crystal & symmetry & system & experiment & functional & remark & result \\
\hline
antipolar orthorhombic (Pbca) Hf0.5Zr0.5O2 with Sr on 3.12% of the cation sites and compensating vacancies on 1.56% of the O sites & - & stress-free, one quasi-random Zr16Hf15SrO63 cell & - & r2SCAN+rVV10 & - & cell volume per cation 33.58 Å^3 \\
4H-SiC & P63mc & B on Si's site, in its lowest form at each charge & SiC (4H, P63mc): defect level above the valence band = 300 meV (for B, acceptor, shallowest level) & HSEsol & not checked against measurements & (0/-) level relative to the valence band maximum 0.26 eV; pressure coefficient of the (0/-1) transition level relative to the valence band maximum -10 meV/GPa; rate of change with pressure of E$_{C}$ − E$_{T}$ for the (0/-1) level 12 meV/GPa \\
amorphous In-Ga-O with In:Ga = 1:5 & - & Ga atom (bonded to 5 O; to 6 O without the defect; 2.30 Å from the defect) at an O vacancy (charge 0; the missing O was bonded to 3 Ga; nearest metals Ga at 1.4 Å, Ga at 1.5 Å, Ga at 2.3 Å, Ga at 2.7 Å and Ga at 3.4 Å) & - & LAK on r2SCAN geometries & such values missed their lab check; a learned potential made the glass; includes a lasting rearrangement of the glass & C_Q (e²qQ/h) of ⁷¹Ga -18.5 MHz \\
[VOF$_{2}$(H$_{2}$O)$_{3}$]⁺(aq) + HF(aq) ⇌ [VOF$_{2}$(HF)(H$_{2}$O)$_{2}$]⁺(aq) + H$_{2}$O & - & - & - & LC-ωPBE-D3(BJ)/SMD//B3LYP-D4 with no outer waters & not checked against measurements, and ωB97M-V/SMD's mean absolute error on binding constants is 8.1 log units & log K$_{eq}$ at 25 °C -4.2 \\
wurtzite Al$_{0.67}$Sc$_{0.33}$N(0001) capacitor with short-circuited Al(111) electrodes & - & 10 cation planes thick, ordered alloy with zigzag chains of the rarer cation, fcc Al strained to fit the film, abrupt single-domain model, planes counted from the interface that the polarization points away from & - & r2SCAN+rVV10 & not checked against measurements; an electrode reconstructed & g(E$_{F}$) for cation layer 1 0.029 per eV per cation; g(E$_{F}$) for cation layer 2 0.0038 per eV per cation; g(E$_{F}$) for cation layer 3 0.00051 per eV per cation; g(E$_{F}$) for cation layer 4 9.8e-05 per eV per cation; g(E$_{F}$) for cation layer 5 2.1e-05 per eV per cation; g(E$_{F}$) for cation layer 6 3.6e-05 per eV per cation \\
Ce-for-Hf substitution at the (100)-plane 180° ferroelectric domain wall in o-phase (Pca2_1) Hf$_{0.5}$Zr$_{0.5}$O$_{2}$ & - & with the tetragonal pattern reversed and the polar layers in register, cations ordered in planes that alternate along c, charge 0, defect at (0, 0, 0) of the non-polar parent's cell, one defect per 51 Å² of wall, wall moving with oxygen crossing the cation plane & - & PBEsol on r2SCAN+rVV10 geometries & not checked against measurements & DW migration barrier, defect-free, same wall area 0.116 eV \\
a-Al$_{2}$O$_{3}$ with a surface OH coverage of 7.2 per nm² & - & reaction O-H* + Mo(NtBu)2(NMe2)2 → O-Mo(NtBu)2(NMe2)* + HNMe2 (Mo(NtBu)2(NMe2)2 = bis(tert-butylimido)bis(dimethylamido)molybdenum) at a full inhibitor layer of aniline (bound by aniline + OH* → C6H6N* + H2O; 4.5 per nm²), less one molecule per cell,, 1.11 nm² cell, gas at 10 Pa & - & transition-state theory on ωB97M-V//r2SCAN+rVV10 & not checked against measurements; crowded by its periodic images; from a constrained structure, not a true saddle; one patch of a glass that a learned potential made; the slab has a lower form; with estimated vibrations & log10 of the surface reaction rate constant relative to the adsorbed state, k in s⁻¹, T = 250 °C -48.1 \\
aqueous conversion of [Nb(SO4)(OH)3(H2O)2] (distorted octahedral, singlet, ligand bound by 1 sulfuryl O) to [NbO(SO4)(OH)(H2O)3] (pentagonal bipyramidal, singlet, ligand bound by 2 sulfuryl O) & - & balanced by liquid water; ligand, in any protonation state: sulfate & - & ωB97M-V/SMD//B3LYP-D4 with no outer waters & not checked against measurements & ΔG⦵ at 25 °C -7.2 kJ mol⁻¹ \\
the reaction C2H6* → 2 CH3* on Rh(111) & - & - & - & harmonic transition-state theory on optB88-vdW//rev-vdW-DF2 & the same calculation in rev-vdW-DF2 missed its lab check on barriers & log10 k$_{fwd}$ (s⁻¹) at 200 °C -9.1; log10 k$_{fwd}$ (s⁻¹) at 300 °C -5.5; log10 k$_{fwd}$ (s⁻¹) at 400 °C -3.0; log10(k$_{rev}$/s⁻¹) at 300 °C, per site at unit coverages -1.4; log10 of the reactive sticking probability at 300 °C -16.7 \\
bixbyite In2O3 & Ia-3 & Cr on In's site, C2-symmetric In site, charge +1, 2 unpaired electrons, no free-carrier scattering, 1e20 defects/cm³ & - & r2SCAN + T-matrix and Boltzmann transport & this method missed its lab check on dopants that give free carriers; the defect's scattering is probably a little low; leaves out scattering by the defect's spin or reorientation & phonon thermal conductivity at 300 K with defect-induced force-constant changes but no mass difference 12.7 W/mK \\
CNHC on Ni(111) & - & - & - & rev-vdW-DF2 & this method missed its lab check & formation energy relative to CH$_{4}$(g), NH$_{3}$(g) and H$_{2}$(g) 4.14 eV \\
InGaZnO$_{4}$ (R3m) with [Hf_Ga] = 4.9×10²⁰ cm⁻³ (4% of all Ga sites) & - & crystal with Ga and Zn in separate layers, periodic array of neutral dopants, at the undoped r2SCAN lattice, no spin-orbit coupling & - & LAK on r2SCAN geometries & not checked against measurements & ε$_{F}$ − ε$_{c}$ for rigid undoped-host bands at matched electron concentration 0.762 eV; rigid-band DOS at E$_{F}$ of the host at the same n-type carrier concentration 1.2e+21 per eV per cm³ \\
aqueous oxidation of the Si-Si bond of SiH(GeH3)(SiH3)-SiH3 (a cluster model of SiGe) by peracetic acid & - & 3 further explicit waters, etchant at 1 mol/L, one-step oxidation & - & r2SCAN-D4/SMD//B3LYP-D4 & this method missed its lab check & overall free-energy barrier ΔG‡ (25 °C, largest climb from the reactants or any earlier minimum) 73.5 kJ mol⁻¹; log10 of the reaction rate per bond in 1/s from the Eyring equation at 25 °C with 1 M etchant -0.1 \\
Cu & #225 & substitutional Mn on the Cu site at the 1/2⟨110⟩ 60° dislocation, Burgers vector 1/2⟨110⟩, line along ⟨110⟩, glide plane (111), one defect per 7.6 Å of line & - & PBEsol & the same calculation in r2SCAN missed its lab check & E$_{b}$ to the dislocation, positive if attractive 0.10 eV \\
gas-phase NO⁺ formation via e⁻ + Mo(CO)2(NO) → Mo(CO)2 + NO⁺ + 2e⁻ & - & - & - & B2GP-PLYP-D3(BJ)//ωB97X-D3(BJ) & not checked against measurements; spin-contaminated; a ground state's spin is unsure & reaction threshold energy from thermochemistry at 0 K 11.92 eV \\
the gas-phase reaction Ge(NiPr2)4 → Ge(NHiPr)(NiPr2)3 + propene & - & - & - & r2SCAN-D4//PBE0-D3(BJ) & not checked against measurements & ΔH‡ (298 K), one step 250.5 kJ mol⁻¹ \\